Calculated properties

gaseous PO2I, name: iododioxophosphorus; G0W0@ωB97X-D3(BJ)//ωB97X-D3(BJ) (remark: not checked against measurements); vertical ionization energy from occupied level 10 (counted from the HOMO, degenerate levels as one): 23.4 eV; vertical ionization energy from occupied level 11 (counted from the HOMO, degenerate levels as one): 31.0 eV; vertical ionization energy from occupied level 12 (counted from the HOMO, degenerate levels as one): 32.5 eV